Computed values

Calculations on SrCdAsF (space group P4/nmm, #129) with r2SCAN+rVV10 yield a theoretical Eg^dir of 1.42 eV.

With HSE06+D3, we obtain for CdSb₂Po₂Br₄ (space group P3m1, #156) a theoretical Eg^dir of 1.06 eV, a volumetric mass density of 6.45 g/cm³ and a decomposition energy ΔEd (compound minus competing phases) of 33 meV/atom.